Calculated properties

Crystal	Space group	Theory	Volume [Å³ per atom]
La4AsSe7	No. 115	SevenNet-0 (machine-learned potential)	26